Computed values

r2SCAN on r2SCAN+rVV10 geometries gives a polar o-phase (Pca21) HfO2 (010) film with 6 layers of metal ions and vacuum on both sides (polar axis [001], H2O-covered surfaces (3 H2O/26 Å² each)) (remark: the same calculation in r2SCAN+rVV10 missed its lab check) a surface energy (mean of both faces, relative to the crystal and free H2O at 0 K) of -0.53 J m-2 and a reaction energy per H2O taken up by the bare film (negative if exothermic) of -1.427 eV.
HSE06 on r2SCAN+rVV10 geometries predicts that a T-phase (P42/nmc) ZrO2 (110) film with 6 layers of metal ions and vacuum on both sides (planes indexed using lattice constants 3.6, 3.6, 5.2 Å, surface oxygen replaced by NH, 2 on each face of the 26 Å² cell) (remark: not checked against measurements; it may have no barrier to the lower form; only metastable) has a surface energy (mean of both faces, relative to the crystal and free NH3 and H2O at 0 K) of 2.79 J m-2, a total energy referenced to the monoclinic (P21/c) bulk crystal and isolated NH3 and H2O at T = 0 K of 862.6 meV per cation and an energy per O-to-NH exchange on the clean film by reaction with NH3 and loss of H2O (products minus reactants) of 0.829 eV.
r2SCAN on r2SCAN+rVV10 geometries gives a free-standing (011) slab of nonpolar orthorhombic (Pbcn) Hf0.5Zr0.5O2 with 8 cation layers (indexing cell: 4.9 × 5.7 × 5.2 Å, cation order: alternating Hf/Zr planes, adsorbates: none) (remark: not checked against measurements) a surface energy (mean of both faces) of 1.73 J m-2, a total energy relative to the bulk m-phase (P21/c) of 624.1 meV per cation, a relative energy of the parent bulk polymorph, referenced to bulk monoclinic P21/c of 107.4 meV per cation and a size of the vacuum-level shift from one face to the other of 0.28 eV.